DFT results

[r2SCAN meta-GGA] zircon-type hafnium silicate, Hᵢ-Si_Hf pair, charge -1, C1 symmetry, local vibrational mode: the highest of 4, mainly a stretch of Si-H: 1D anharmonic fundamental frequency along this mode = 2657 cm-1, anharmonic v = 0 → 2 transition wavenumber = 5238 cm-1, anharmonically corrected fundamental band position after H-to-D exchange = 1928 cm-1, ν(H)/ν(D) (anharmonic) = 1.378, relative anharmonic shift from the harmonic wavenumber = -2.7 %